amorphous In-Ga-Zn oxide (In:Ga:Zn = 4:1:1), In atom (bonded to 5 O; 2.79 Å from the defect) at an O vacancy holding two H (charge +2; as one H on metal and a hydroxyl; the missing O was bonded to 3 In; nearest metals In at 2.1 Å, In at 2.1 Å, In at 2.2 Å, In at 3.0 Å and In at 3.5 Å) / LAK on r²SCAN geometries (remark: such values missed their lab check, which had only other elements; a learned potential made the glass; the structure isn't a minimum in HSE06) / C_Q (e²qQ/h) of ¹¹⁵In: 113 MHz
monoclinic ZrO2 [P2_1/c], osmium on the zirconium site (OsZr), charge +1, spin 3/2, about C1 symmetry, nucleus: Zr with 7 O at 2.04 to 2.25 Å, 3.22 Å from the atom with the most spin / HSE06 (remark: hardly checked against measurements for such a metal; the isotropic part lacks core polarization) / ⁹¹Zr dipolar hyperfine term T (A∥ = a_iso + 2T): -0.84 MHz
α-cristobalite SiO2(101) with 4.9 single silanols per nm², then modified (OH replaced by Cl: 1.2 per nm²), recoil ejection of Si from the surface, Si atom 2.77 Å below the topmost atom, with 4 Si-O bonds to the surface, recoil along the outward surface normal, 1.63 nm² cell, 0 K / r²SCAN (remark: not checked against measurements) / energy cost of removing a neutral silicon atom with all atomic positions fixed: 21.56 eV
a-InGaZnO4 terminated by OH at an areal density of 6.9 nm⁻², band of the torsion of OH bonded to Ga (one mode per cell) at the reacting site before the step O-H* + HfCl4 → O-HfCl3* + HCl, in-plane cell area of 1.2 nm² / PBEsol (remark: not checked against measurements; one small patch, and a learned potential made the glass; rough, from few k-points) / IR band intensity per simulation cell (sum over both field directions parallel to the surface): 120 km/mol
initially bare NbN(100), after adsorbing 10.3 H per nm², 0.78 nm² cell / r²SCAN+rVV10 (remark: a rebuilt layer, which a real surface needn't reach) / Φ: 4.14 eV / Δφ vs. the unmodified surface: 0.96 eV
Ge(100)-(2×1):H,OH with one of each on every dimer and all OH along the same edge of the row, surface Ge atom (bonded to O and 2 Ge, and to C of the adsorbate; 1.5 Å below the adsorbate-free surface's top heavy atom) beside reacted C2H4 (inserted into a surface Ge-Ge bond), surface coverage 0.78 nm⁻² / HSE06 ΔSCF on r²SCAN+rVV10 geometries (remark: a 3p hole stands in for the 3d one; other products may be lower) / Ge 3d5/2 BE (vs. E_vac of the adsorbate-free surface, one-point calibration to experiment): 34.60 eV / ΔEB(Ge 3d5/2) relative to the substrate line: 0.65 eV
fluorinated α-Al2O3(0001), with 15.3 F per nm², reaction Al* + 3 F* + 2 N2H4(g) → Al vacancy + AlF3(N2H4)2(g) at a top Al atom (originally bonded to 3 O and 3 F), 1.37 nm² cell / rev-vdW-DF2//r²SCAN+rVV10 (remark: not checked against measurements) / energy change of the overall reaction per etched atom: 1.32 eV
COOH adsorbed on Ru(0001) precovered with 1.3 cod per nm², 1.59 nm² cell, cod: 1,5-cyclooctadiene / rev-vdW-DF2 / net charge of the adsorbed species by Bader analysis: -0.48 e / change in surface work function after adsorption: 0.10 eV / harmonic ν_max of the adsorbate: 3514 cm⁻¹
monoclinic HfO2 [P21/c], Sn on Hf's site next to interstitial H, net spin 1 μB at charge -2 and 0 μB at charge -3 / r²SCAN (remark: one charge is never the lowest (negative U); the pair isn't bound at some charges; this method missed its lab check) / transition level ε(3-/2-) measured from the VBM: 3.68 eV / transition level ε(3-/2-) measured down from the CBM: 0.91 eV
reaction of W(CH3O)2Br3 with CH3OH to form W(CH3O)3Br2 and HBr in the gas phase / ωB97X-D3(BJ) / length of the newly formed W–O bond in the first product: 1.83 Å / Mayer bond index for the W-O bond formed in the first product: 1.22 / partial atomic charge (Hirshfeld) on W in product 1: 0.67 e / length of the newly formed H–Br bond in the second product: 1.42 Å / MBO of the newly formed H–Br bond in product 2: 0.99
H2 adsorbed on Ir(111) precovered with 2.5 Me-amd per nm², 1.61 nm² cell, Me-amd: N,N'-dimethylacetamidinate / r²SCAN+rVV10//rev-vdW-DF2 (remark: the same calculation in rev-vdW-DF2 missed its lab check on clean surfaces; the clean surface's cell may differ in width) / change in E_ads with respect to the pristine surface (positive = less strongly bound): -0.04 eV
O-vacancy–2H complex near the interface of a SiO2 overlayer on the polar GaN faces, 1.4 Å from the N-face GaN (000-1) interface (interface 2) into the amorphous SiO2 / HSE06 (remark: one site in one model; not checked against measurements) / binding energy (positive if bound) relative to 2 separate atoms of interstitial H 3.9 Å into the amorphous SiO2 (Fermi level at the CBM of GaN): 0.63 eV
orthorhombic Hf0.5Zr0.5O2(100) slab supported on non-crystalline SiO2, O atom (bonded to 1 Si at 1.61 Å, 1 Hf at 2.17 Å and 1 Zr at 2.35 Å; 4.1 Å from the defect's centre; 0.1 Å into the amorphous SiO2 from the interface) at an O vacancy (charge +2; 3.0 Å into the orthorhombic Hf0.5Zr0.5O2 from the interface) in a stack / HSE06 ΔSCF (remark: atoms' shifts narrowly missed their lab check; one small model of the interface; the alloy is an ordered stand-in; includes this model's interface dipole) / O 1s core-level shift vs. the average line in pristine orthorhombic Hf0.5Zr0.5O2: 1.17 eV
MoSi2 [I4/mmm], silicon-on-molybdenum-site plus molybdenum monovacancy pair / PBEsol + transition-state theory with r²SCAN vibrations (remark: the same calculation in r2SCAN missed its lab check on diffusion in compounds; a lower path may exist) / log₁₀(Dd / cm² s⁻¹) of the defect itself at 300 °C, perpendicular to the c axis: -38.1
Sc on Hf's site near the interface of monoclinic HfO2(001) on amorphous SiO2, depth 1.1 Å into m-HfO2 measured from interface 2, 7 O neighbours / HSE06 (remark: one site in one model) / spin-only total magnetic moment of the supercell, charge state +1: 0.00 μ_B / d(Sc–O), shortest bond of the Sc atom, q = +1: 1.899 Å / atomic charge of Sc in the intrinsic atomic orbital basis, charge state +1: 1.38 e
amorphous indium-gallium oxide (1:2 In:Ga), O atom (bonded to 3 Ga; 3.98 Å from the defect) at interstitial H (charge -1; as a hydroxyl; nearest metals Ga at 2.5 Å, Ga at 2.5 Å, Ga at 2.5 Å, Ga at 2.6 Å and In at 2.8 Å) / r²SCAN (remark: such values missed their lab check; a learned potential made the glass; metals trap two of the electrons, and in HSE06 such forms are almost never as stable as charge +1; includes a lasting rearrangement of the glass) / ¹⁷O QCC (C_Q): 4.81 MHz / electric-field-gradient (EFG) asymmetry η: 0.64
Pbcn SnO2 (110) slab model (α-PbO2 prototype, 4 cation layers, no substrate), indexed with a = 4.7 Å, b = 5.7 Å, c = 5.2 Å, coverage of 2 HF per 39 Å² on each surface / LDA on r²SCAN+rVV10 geometries (remark: not checked against measurements; sensitive to the arrangement of H) / absolute vacuum-level difference between the two surfaces: 0.00 eV
La-for-Si substitution in the near-interface region of SiO2 on polar-oriented 4H-SiC, SiO2 on carbon-face (000-1) 4H-SiC, site in the SiC 0.9 Å away from interface 2, with 4 nearest-neighbour C / HISS (remark: one site in one model; includes a wider rearrangement of the stack; not converged with the cell's size) / effective correlation energy U_eff at charge state -1: 1.73 eV
HfF4 (-111) surface, reaction Hf* + F* + CH3OH(g) → Hf(OCH3)* + HF(g) at a top Hf atom (originally bonded to 6 F), surface area of 1.78 nm² per cell / r²SCAN+rVV10 (remark: not checked against measurements) / ligand uptake energy (negative = exothermic): 0.06 eV
amorphous indium-gallium oxide (3:1 In:Ga), O atom (bonded to 2 In and 2 Ga at 1.98 to 2.24 Å), undefected host, quenched structure no. 7 / r²SCAN with semicore states (remark: such values missed their lab check; a learned potential made the glass) / ¹⁷O QCC (C_Q): -2.62 MHz
the reaction Co(CO)3(NO)* → Co(CO)2(NO)* + CO* on Co/Si-terminated CoSi(100) precovered with 5.1 CH3 per nm², 1.17 nm² cell / rev-vdW-DF2 (remark: this method missed its lab check on clean surfaces' barriers; the surface itself rearranges; the layer rearranges into a higher form than its reference, and a lower one may exist; an adsorbed state may be short-lived; the barrier may be too high, as the path starts above the reactants' lowest state) / activation energy (Ea) relative to the adsorbed reactant state: 0.84 eV
octafluorocyclobutane adsorbed on Si(111), with one CH3 on each top Si atom, molecularly adsorbed at 0.87 per nm² / ωB97M-V//r²SCAN+rVV10 (remark: not checked against measurements) / binding energy to the surface (negative if bound): -0.30 eV
amorphous Ga2O3, Ga atom (with a share of the trapped electrons; neighbours O at 1.87, 1.89 and 1.96 Å; nearest metal Ga at 2.49 Å; 1.41 Å from the defect) at an O vacancy (charge 0; the missing O was bonded to 2 Ga; nearest metals Ga at 1.4 Å, Ga at 1.6 Å, Ga at 2.7 Å, Ga at 3.6 Å and Ga at 3.6 Å) / r²SCAN ΔSCF (remark: not checked against measurements; a learned potential made the glass) / Ga 2p XPS binding energy shift vs. the mean over Ga atoms in the defect-free film: -0.09 eV
wurtzite GaN [P63mc], Al on Ga's site next to a vacancy of Ga, net spin 1 μB at charge -2 and 0 μB at charge -3 / HISS (remark: such values missed their lab check) / vertical emission energy for radiative capture of an electron by the defect in charge state -2: 0.68 eV / E_abs for electron photoemission to the conduction band from q = -3 (vertical): 2.12 eV / Eem for hole capture at q = -3 (vertical, if radiative): 1.94 eV / E_opt (vertical), hole photoionization to the valence band from charge -2: 3.38 eV
polar orthorhombic (Pca21) HfO2 with Sr on 6.25% of the cation sites and compensating vacancies on 3.12% of the O sites, clamped to the polar phase's (111) plane at -2% biaxial strain, in its own lowest orientation, one quasi-random Hf30Sr2O62 cell / r²SCAN+rVV10 / V/N_cation: 33.00 Å³ / mean in-plane stress (tensile positive): -7.5 GPa
4H-SiC, vanadium on the silicon site adjacent to a vacancy on the silicon sublattice, 4H, charge state -1, S = 1, Si(h) and Si(k) sites, approx. Cs symmetry / DD-PBE0 on HSE06 geometries (remark: such values missed their lab check; not corrected for spin contamination; values under 150 MHz may be the supercell's) / DSS: 1896 MHz / spin-spin ZFS parameter abs(ESS): 137 MHz
decomposition of Al(C2H5)3* to Al(C2H5)2* + C2H5* on D0₂₃-structured (I4/mmm) ZrAl3(110) with Al termination / RPBE//rev-vdW-DF2 (remark: it probably has a faster way to split; the saddle is mainly another motion than the bond's breaking; a reactant or product has no intact minimum; further bonds break past the saddle) / activation energy (Ea) relative to the adsorbed reactant state: 0.06 eV / transition-state level on the energy profile, with the gas-phase reactant as zero: 0.02 eV
SiGe (F-43m) with Zn on 6.25% of the Ge sites (1.5×10²¹ cm⁻³), ordered alloy, periodic array of neutral dopants, at the undoped r2SCAN lattice, no spin-orbit coupling / r²SCAN (remark: not checked against measurements) / calculated bandgap of the undoped material: 0.774 eV
gaseous La(SiMe3)Cl2, name: dichloro(trimethylsilyl)lanthanum / ωB97M-V//ωB97X-D3(BJ) / silicon 3p content of the orbital vacated by vertical electron removal: 46 % / lanthanum 5d content of the orbital vacated by vertical electron removal: 17 % / carbon 2p content of the orbital vacated by vertical electron removal: 10 % / silicon 3s content of the orbital vacated by vertical electron removal: 8 % / hydrogen 1s content of the orbital vacated by vertical electron removal: 6 % / lanthanum 6s content of the orbital vacated by vertical electron removal: 4 %
gaseous Zr(iPr)(OMe)3, name: isopropyltrimethoxozirconium / binary-encounter-Bethe (BEB) theory on G0W0 levels//ωB97X-D3(BJ) (remark: not checked against measurements) / peak electron-impact total ionization cross section (TICS): 29.4 Å² / energy of the electron-impact ionisation cross-section maximum: 76 eV
the aqueous oxidation of the Si-H bond of Si(SiH3)(OH)2-H (a cluster model of silicon) by H2O2 with HCl, 3 further explicit waters, etchant at 1 mol/L, its parts already together, multistep oxidation / B3LYP-D4/C-PCM (remark: this method missed its lab check) / free-energy increase ΔG at 25 °C between the two states identified by ωB97M-V as setting the barrier: 92.9 kJ mol⁻¹
β-Ga2O3 (C2/m) with 8.33% Mn occupancy of the Ga sublattice (N_Mn = 3.2×10²¹ cm⁻³), ordered neutral dopants, site CN = 6 (O neighbors), undoped-host lattice (r2SCAN), site sym. m, w/o SOC / LAK on r²SCAN geometries (remark: not checked against measurements; another form is close in energy, and other methods may prefer it) / calculated centroid of the lowest majority-spin Mn-d-derived gap state relative to E_VBM: 1.71 eV / calculated bottom of the lowest majority-spin Mn d level in the gap (above the valence band edge): 1.54 eV / calculated top of the lowest majority-spin Mn d level in the gap above the valence band edge: 1.89 eV / lowest majority-spin Mn-d gap level occupancy: 100 % / share on Mn of the lowest majority-spin Mn d level in the gap: 59 %